A Zn atom (bonded to 4 O; 3.81 Å from the defect) at an O vacancy (charge +2; the missing O was bonded to 2 In and 2 Zn; nearest metals Zn at 2.3 Å, Zn at 2.3 Å, In at 2.7 Å, In at 3.0 Å and Zn at 3.0 Å) in amorphous In-Zn-O with In:Zn = 1:2 was studied in r²SCAN (remark: such values missed their lab check; a learned potential made the glass), where its ⁶⁷Zn quadrupole coupling constant (C_Q) equals 20.8 MHz and its electric-field-gradient (EFG) asymmetry η equals 0.55.